Computed values

LiNaTe (Pnma, #62)
functional: HSE06
computed band gap Eg: 3.16 eV

zinc-blende HgSe
functional: r2SCAN
computed band gap Eg: 0.00 eV
expt.: band gap = 0.0 eV (zero-gap material)

MgMo3Na4O12 (Ia-3, #206)
functional: r2SCAN
computed band gap Eg: 4.64 eV

Ce2O6Th (P-3m1, #164)
functional: HSE06
computed band gap Eg: 3.53 eV